compound; symmetry; functional; volume [Å3/atom]
GaVC2; P3m1; revPBE; 12.8